Calculations on an oxygen-site vacancy next to hafnium-site scandium in polar orthorhombic HfO2 [Pca2_1] (ground-state structure at each charge state q) with DD-r²SCAN (remark: not checked against measurements) yield a lowest eigenvalue of the elastic dipole tensor in charge state +1, with the Fermi level at the VBM (positive for lattice expansion) of -5.7 eV, a median eigenvalue of P_ij for q = +1 and E_F = E_v (positive = lattice expansion) of 2.2 eV and a maximum eigenvalue of the elastic dipole tensor P_ij for q = +1 and E_F = E_VBM (positive = expansive) of 4.6 eV. With r2SCAN meta-GGA, we obtain for interstitial H near the interface of orthorhombic Hf0.5Zr0.5O2(100) on amorphous Al2O3 (3.6 Å into the amorphous Al2O3 from interface 1, bonded to 1 O at charge +1, bonded to 2 Al at charge -1) (remark: one site in one model; includes a wider rearrangement of the stack; the same calculation in HSE06 missed its lab check) an ε(+1/-1) − E_VBM (orthorhombic Hf0.5Zr0.5O2) of 3.20 eV. With r²SCAN ΔSCF on r²SCAN+rVV10 geometries, we obtain for a Cl atom (bonded to Zr; one of 2 alike) of intact adsorbed ZrCl4 on β-Si3N4(10-10) slab terminated by 4.5 NH2 and 4.5 NH per square nanometer of surface (coverage 0.76 × 10¹⁴ cm⁻²) (remark: its lab check passed, but had no case like this) a Cl 2p3/2 core-level binding energy (CLBE, from the surface's pre-adsorption vacuum level, aligned to one measured peak) of 202.24 eV. With r²SCAN+rVV10, we obtain for a short-circuited Pt(111)/wurtzite AlN(0001)/Pt(111) capacitor (8 cation planes thick, fcc Pt strained to fit the film, single domain, with 1/3 F added for each outermost cation at its top interface, polarized toward the top interface, at the interface that the polarization points away from) (remark: not checked against measurements; an electrode reconstructed) a number of contacts from film N to electrode Pt, normalized by interface area of 12.0 per nm², a d_min(N_film–Pt_electrode) of 2.16 Å, a mean separation of film N and electrode Pt atoms in contact across the interface of 2.17 Å, a number of contacts from film Al to electrode Pt, normalized by interface area of 28.0 per nm², a d_min(Al_film–Pt_electrode) of 2.78 Å and a mean separation of film Al and electrode Pt atoms in contact across the interface of 3.00 Å. With HSE06 hybrid DFT, we obtain for zinc-site arsenic in ZnSe (net charge +1 e) (remark: from a small supercell, whose images affect the defect strongly) an onsite force constant Φ_ii of the arsenic atom along any direction of 7.9 eV/Å². Calculations on CO on fluorinated bixbyite Y2O3(111) (9.3 F/nm²) (associative (non-dissociative) adsorption at 0.52 nm⁻²) with rev-vdW-DF2//r²SCAN+rVV10 (remark: not checked against measurements; one of several forms of this termination) yield an adsorption energy (negative if bound) of -0.34 eV. With r²SCAN+rVV10, we obtain for (Na, Ga)-codoped w-ZnO with Na on 16.7% and Ga on 16.7% of cation sites (zero external stress, single Zn32Na8Ga8O48 SQS cell, concerted ferroelectric switching via layered hexagonal geometry) a mean distance moved by the anions relative to the cations of 1.227 Å and an effective charge per anion over the polarization reversal path of -2.03 e. With DD-PBE0 on HSE06 geometries, we obtain for hafnium-site titanium next to hafnium-site lanthanum in zircon-type HfSiO4 (charge +1, spin 1, about C1 symmetry, nucleus: La with 8 O at 2.31 to 2.46 Å, part of the defect, 4.83 Å from the atom with the most spin) (remark: the isotropic part lacks core polarization) an A_iso(¹³⁹La) of 11.6 MHz and an anisotropic HF constant b of ¹³⁹La (defined by A∥ = a + 2b) of -3.37 MHz. Calculations on a substrate-free layer, 0.38 nm thick, parallel to the (111) plane of cubic TaN [Fm-3m] (3 atomic layers thick, Ta-terminated top and bottom, current in the [10-1] direction at 300 K) with PBEsol on rescaled r²SCAN geometries (remark: not checked against measurements) yield a ballistic-limit G/W (chemical potential shift Δμ = -0.2 eV) of 5.35 G₀/nm, a ballistic-limit G/W (chemical potential shift Δμ = -0.1 eV) of 5.18 G₀/nm, a ballistic-limit G/W (chemical potential shift Δμ = +0.1 eV) of 5.58 G₀/nm and a ballistic-limit G/W (chemical potential shift Δμ = +0.2 eV) of 5.75 G₀/nm. Calculations on an O atom (bonded to 3 In and 1 Ga; 3.39 Å from the defect) at an O vacancy holding two H (charge +2; as one H on metal and a hydroxyl; the missing O was bonded to 4 In; nearest metals In at 2.1 Å, In at 2.2 Å, In at 2.5 Å, In at 2.6 Å and Ga at 3.6 Å) in a-In-Ga-O (cation ratio In:Ga = 2:1) with LAK on r²SCAN geometries (remark: such values missed their lab check; a learned potential made the glass) yield a C_Q(¹⁷O) of -2.02 MHz. With harmonic transition-state theory on rev-vdW-DF2, we obtain for the reaction NiCp(NO)* → Ni(cyclo[CCHCHCHCH])(NO)* + H* on Si-terminated NiSi2(111) precovered with 7.8 H per nm² (1.15 nm² cell) (remark: this method missed its lab check on clean surfaces' barriers; the layer rearranges into a higher form than its reference, and a lower one may exist; the surface itself rearranges; may be too fast, as any rise to the separated fragments isn't counted) a log10 of the forward rate coefficient in s⁻¹ at 200 °C of -1.6, a log10 of the forward rate coefficient in s⁻¹ at 300 °C of 0.9 and a log10 of the forward rate coefficient in s⁻¹ at 400 °C of 2.7. With harmonic transition-state theory on r²SCAN+rVV10//rev-vdW-DF2, we obtain for the reaction Co(iPr-amd)2* → Co(CH3CH(CH2)NC(CH3)NCH(CH3)CH3)(iPr-amd)* + H* on Co/Si-terminated CoSi(100) precovered with 10.2 H per nm² (1.56 nm² cell, iPr-amd: N,N'-diisopropylacetamidinate) (remark: the same calculation in rev-vdW-DF2 missed its lab check on clean surfaces' barriers; the energy of spin polarization is rev-vdW-DF2's; the slab's lower magnetic state isn't used; may be too fast, as any rise to the separated fragments isn't counted; may be bound too weakly, as this method favours another spin) a log10 of the reactive sticking coefficient at 300 °C, neglecting site blocking by the layer of -1.8. Calculations on the etch step (*Ge)GeCl3 + HF(g) → *GeH + GeCl3F(g) (HF breaking the last Ge-Ge back bond) on (111)-oriented germanium in which every top surface atom carries one H atom (computational cell spanning 1.25 nm² in the surface plane) with HSE06-D3(BJ)//r²SCAN+rVV10 (remark: its k-points omit Γ, so the gap may be too wide) yield a calculated initial thin-slab band gap including surface states of 1.82 eV, a position of the slab's highest filled level prior to reaction, with the vacuum level set to zero of -5.52 eV, an E_LUMO − E_vac of the slab before reaction of -3.70 eV, a calculated energy gap E_g of the thin slab with its surface states at the transition state of 1.54 eV, a calculated HOMO–LUMO gap of the thin slab after the step (including surface states, any gaseous product removed) of 1.82 eV and a highest occupied energy level of the slab relative to vacuum after the reaction step and removal of any gaseous product of -4.87 eV. With r²SCAN+rVV10, we obtain for the reaction SiH2Cl2(g) + H* → SiH2Cl* + HCl(g) (exchange with a surface group; the molecule's Cl atom bonds to the surface group's H atom, and the rest of the molecule stays on the surface) at a surface N atom on H-covered AlN(000-1) (H on three of every four top atoms, 1.00 nm² cell) (remark: its k-points omit Γ, so the gap may be too wide) a calculated band gap of the thin slab before the reaction step (surface states included) of 3.58 eV, a calculated band gap E_g of the thin slab with surface states at the transition-state geometry of 4.21 eV and a calculated HOMO–LUMO gap of the thin slab after reaction (including surface states, any gaseous by-product removed) of 3.91 eV. Calculations on an O atom (bonded to 1 In and 3 Zn; 3.88 Å from the defect) (the higher in coupling of 2 such) at interstitial H (charge +1; as a hydroxyl; nearest metals Zn at 2.3 Å, Zn at 2.4 Å, Zn at 2.8 Å, Zn at 2.8 Å and Zn at 2.8 Å) in amorphous In-Zn oxide (In:Zn = 1:5) with LAK on r²SCAN geometries (remark: such values missed their lab check; a learned potential made the glass; the sign means little, as η is near 1) yield a C_Q(¹⁷O) of -1.12 MHz. With rev-vdW-DF2, we obtain for an ordered monolayer of the alkyne C20H38 (R-C≡CH → RCC* + ½ H2, R = octadecyl) on bare Rh(111) (5.36 molecules per nm², 1 per cell) (remark: this kind of calculation missed its lab check; such tilts were far too large) an angle between the chain axis and the surface normal of 2 °.